Computed values

| Formula | Symmetry | Case | Theory | Remark | Result |
|---|---|---|---|---|---|
| HfZrO4 | Pc | W on Hf's site next to a vacancy of Hf, polar orthorhombic phase, Hf and Zr in alternate (001) planes, charge -2, atom: W with 7 O at 1.77 to 2.23 Å, part of the defect | HSE06 ΔSCF on r²SCAN geometries | such values missed their lab check, which had only other elements | W 4f binding energy minus that of tungsten substituting for hafnium in charge state +2 -0.71 eV |
| 2H-WS2 | P63/mmc | N on S's site, 2H polytype, at the measured lattice, charge -1, atom: W with 1 N at 2.03 Å and 5 S at 2.41 to 2.42 Å, 2.0 Å from the defect | PBEsol ΔSCF on r²SCAN geometries | such values missed their lab check, which had only other elements | W 4f core-level shift (CLS) referenced to the ideal bulk crystal -0.43 eV |
| 2H-WSe₂ | - | Ti atom occupying a W lattice site (TiW), 2H polytype, at the measured lattice, charge -2, atom: W with 6 Se at 2.52 to 2.53 Å, 3.3 Å from the defect | r²SCAN ΔSCF | such values missed their lab check, which had only other elements | W 4f core-level shift (CLS) referenced to the ideal bulk crystal -0.89 eV; initial-state term of ΔEB(W 4f) (defective minus perfect crystal) -0.88 eV; ΔEB(W 4f) due to final-state effects (vs. the pristine host) -0.01 eV |